Calculated properties

an ordinary Si-Si bond near the interface between SiO$_2$ and Si(001) (model 2) (1.9 Å into the Si from interface 1, total charge 0, reaction: Si-Si + NH3 → Si-NH2 + H-Si) was studied in hybrid DFT (HSE06) (remark: one path at one site in one model; an end point may not be fully relaxed; not checked against measurements), where its final-state energy relative to the isolated neutral site and gas-phase NH$_3$ equals 0.17 eV.